First-principles data

According to RPBE, a (11-20) slab of InBP2 [R3m] (5.5 Å thick film) (remark: doubtful: it includes the strain energy of another functional's geometry) has a γ_surf of -0.06 J m⁻². According to GGA-PBE, ordered Sn0.25Si0.25Ge0.5 [P-4m2] has a unit-cell edge length a of 4.166 angstrom and a unit-cell parameter c of 5.928 angstrom. At the GGA-PBEsol level, a (100) slab of ZrTi2N3 [C2/m] (13.0 Å thick film) shows a work function φ of 2.53 eV. According to GGA-PBE, CdSnSi2O7 [C2] has a Si–neighbour distance averaged over the 4 closest atoms of 1.645 angstrom. At the PET-MAD-S 1.6 (machine-learned potential) level, Ti3S4 [P63/m] shows a C44 of 62.90 GPa, an isotropic Poisson ratio (VRH) of 0.215, a longitudinal wave velocity of the polycrystalline aggregate of 6.333 km s⁻¹, an aggregate shear-wave velocity VS of 3.815 km s⁻¹ and a Debye temperature (elastic) of 472.0 K. According to PBE+D2, a two-dimensional structure of SnGePCl [Pmn21] (2L) has a theoretical Eg of 0.99 eV. At the PBE+D3(BJ) level, zinc incorporated on the aluminum sublattice (site 4 of 5) in LiCuAl10O16 [P2/m] (substituted fraction x = 1/10) (remark: doubtful: it includes the strain energy of another functional's geometry) shows an energy of substitution of 3.10 eV. At the LDA level, a (010) slab of TiPdSi2 [P21/m] (7.0 Å thick film) (remark: doubtful: it includes the strain energy of another functional's geometry) shows a γ_surf of 1.68 J m⁻². According to PW91, a (110) slab of ordered Ge0.5Si0.5O2 [C2221] (15.2 Å thick film) has an E_vac − E_CBM of 4.17 eV. According to LDA, AgCuNiAl [F-43m] has a N(E) within ~0.4 eV of EF of 0.411 states/eV per atom. According to GGA-PBEsol, Ca substituting for In in NaInF4 [R-3m] (1 in 4) has a unit-cell edge length a of 3.825 angstrom, a unit-cell parameter c of 18.35 angstrom, an average bond length at the dopant site (8 nearest neighbors) of 2.321 angstrom and a volume change per atom of 0.895 %. At the GGA-PBEsol level, a (11-20) slab of PbSiC2 [R3m] (6.8 Å thick film) (remark: doubtful: the gap is so narrow that the bands may be crossed or inverted) shows a theoretical Eg of 0.09 eV. At the GGA-PBEsol level, a (110) slab of half-Heusler ScAuSn [F-43m] (4.5 Å thick film) shows an E_vac − E_CBM of 3.82 eV. At the GGA-PBE level, a (010) slab of ordered Si1.5Ge0.5C [Cc] (5.0 Å thick film) shows a work function φ of 5.05 eV. At the r²SCAN level, B2AsN [P-4m2] shows a mean atomic volume of 9.6 Å³/atom. At the r²SCAN+rVV10 level, the (100) surface of PtNiAl2 [P21] (4.7 Å film) shows a N(E) within ~0.2 eV of EF of 0.511 states/eV per atom.